According to PBE, Si-site Al (site 1 of 2) in ordered Ge0.25Si0.75O2 in P2/m (1 out of 12) has a ΔE_sub of 0.37 eV.